Within r²SCAN, the (021) surface of CaAg3Ga2 (Cmmm) is found to have a surface energy γ of 1.0 J/m^2.
the (010) o-triiron boride surface was studied in r²SCAN, where its surface energy γ equals 2.8 J/m^2.
Within r²SCAN, the (01-18) Ta5Ga2C3 surface (No. 166) is found to have a surface energy γ of 2.4 J/m^2.
the (112) Ba2InSbSe5 surface (No. 36) was studied in r²SCAN, where its surface energy γ equals 0.5 J/m^2.
Within r²SCAN, the (21-31) V3Mo3Si2 surface (No. 155) is found to have a surface energy γ of 3.0 J/m^2.
the (10-11) Tb2CTe surface (No. 194) was studied in r²SCAN, where its surface energy γ equals 1.0 J/m^2.
the (111) trifluoroiodomethane surface (No. 64) was studied in r²SCAN+rVV10, where its surface energy γ equals 0.1 J/m^2.
the (0001) La2Sc2O surface (No. 164) was studied in r²SCAN, where its surface energy γ equals 0.8 J/m^2.
The (114) surface of Li3Cd2In3 (Immm) was studied in r²SCAN+rVV10, where its surface energy γ equals 0.7 J/m^2.
Within r²SCAN, the (10-14) Hf4N3 surface (No. 160) is found to have a surface energy γ of 2.0 J/m^2.
the (102) MgIn2GeN4 surface (No. 121) was studied in r²SCAN, where its surface energy γ equals 1.7 J/m^2.
Within r²SCAN, the (112) VFe14Al surface (No. 65) is found to have a surface energy γ of 2.6 J/m^2.
Within r²SCAN, the (011) surface of TiCu3 (Pmmn) is found to have a surface energy γ of 2.0 J/m^2.
the (010) Cr2TiO5 surface (No. 63) was studied in r²SCAN+U, where its surface energy γ equals 1.2 J/m^2.
the (210) Fe2Pd surface (No. 227) was studied in r²SCAN, where its surface energy γ equals 2.1 J/m^2.
the (21-30) 6H-LiBa3Ir2O9 surface was studied in r²SCAN, where its surface energy γ equals 0.7 J/m^2.
Within r²SCAN, the (100) NaSrHfSbO6 surface (No. 216) (remark: may be polar) is found to have a surface energy γ of 1.4 J/m^2.
the (112) Ta2Ga3Al3 surface (No. 115) was studied in r²SCAN, where its surface energy γ equals 1.6 J/m^2.
the (021) aluminum tetraoxycarbide surface (No. 36) was studied in r²SCAN (remark: may be polar), where its surface energy γ equals 1.9 J/m^2.
Within r²SCAN, the (121) Sm3Mg4Ga4 surface (No. 71) is found to have a surface energy γ of 1.1 J/m^2.
the (111) CaBi2 surface (No. 63) was studied in r²SCAN (remark: perhaps lowered by a distortion), where its surface energy γ equals 0.5 J/m^2.
the (21-3) alpha-bismuth oxide surface was studied in r²SCAN, where its surface energy γ equals 0.4 J/m^2.
the (0001) Y8CN3 surface (No. 166) was studied in r²SCAN+rVV10, where its surface energy γ equals 1.2 J/m^2.
the (105) Sc3SiS2 surface (No. 71) was studied in GGA-PBEsol, where its surface energy γ equals 0.9 J/m^2.
the (001) wurtzite-derived zinc antimony nitride surface was studied in r²SCAN (remark: may be polar), where its surface energy γ equals 1.4 J/m^2.
Within r²SCAN+rVV10, the (331) Hg3BeTe4 surface (No. 215) is found to have a surface energy γ of 0.4 J/m^2.
The (001) surface of Li3CuO3 (P42/mnm) was studied in r²SCAN+U, where its surface energy γ equals 0.7 J/m^2.
Within r²SCAN, the (001) surface of Fe5Co6Si (Immm) is found to have a surface energy γ of 2.4 J/m^2.
Within r²SCAN+rVV10, the (011) magnesium chromate surface (No. 63) (without spin polarization) is found to have a surface energy γ of 0.7 J/m^2.
The (102) surface of Mo2C (Pbcn) was studied in r²SCAN, where its surface energy γ equals 2.7 J/m^2.
the (0001) Ti4NbGe3 surface (No. 162) was studied in r²SCAN, where its surface energy γ equals 1.9 J/m^2.
the (112) VCoP surface (No. 62) was studied in r²SCAN, where its surface energy γ equals 2.3 J/m^2.